DFT results

1. CoRh(001) slab (space group P2/m, no. 10), 6.3 Å film: LDA density of states within about 0.2 eV of the Fermi level 1.601 states/eV per atom, spin polarisation near the Fermi level -14.40 %, largest spin moment on one atom 1.768 μB